First-principles data

compound  case  theory  remark  E − E(F on surface) [eV]
subsurface F_i in Mo(110)  F coverage 10.7 atoms/nm² (6 per cell), most weakly bound atom at its most stable site 2.15–4.3 Å below the surface, the rest staying adsorbed  r2SCAN+rVV10 on rescaled rev-vdW-DF2 geometries  the same calculation in rev-vdW-DF2 missed its lab check on pure metals  4.95
subsurface F_i in W(110)  6 F* per cell, areal density 10.5 nm⁻², weakest-binding one moved to its minimum-energy site in the first 2.15 Å under the surface, other F* staying adsorbed  rev-vdW-DF2  this method missed its lab check on pure metals  5.08
F at a subsurface interstitial site of Sc-terminated ScSi(010)  axes c < a < b, the most weakly bound atom of an adsorbed layer of 5.2 F atoms/nm² (3 per cell), with the others left on the surface, most stable site 2.15 to 4.3 Å deep  rev-vdW-DF2  this method missed its lab check on pure metals  1.20